Simulation summary

Formula & Case & Theory & Remark & d(Ti–N) at the TS (bond cleaved) [angstrom] & Lower bound on the size of the imaginary frequency along the reaction coordinate at the TS [cm⁻¹] \\
\hline
bare Ti(0001) & reaction Ti(NMe2)4 → Ti(NMe2)3* + NMe2* (dissociative adsorption), 1.19 nm² cell & r²SCAN+rVV10 & r2SCAN+rVV10's magnetism here may be an artefact; the saddle covers only a later part of the step & 2.94 & 53 \\